Computed values

At the a dielectric-dependent hybrid+SOC level, the junction between β-Al1.5In0.5O3 and β-AlGaO3, (−201) orientation, at the in-plane lattice constant of β-Ga2O3 shows an electron barrier from the first layer into the second of -0.182 eV, a calculated first layer's gap of 6.11 eV and a calculated second layer's gap of 6.05 eV. At the HSE06+SOC level, GaAs/GaAs0.125P0.875 on AlP(001) shows an electron barrier from the first layer into the second of 0.0658 eV, a hole barrier from the first layer into the second of 0.611 eV, a calculated first layer's gap of 1.47 eV and a calculated second layer's gap of 2.15 eV.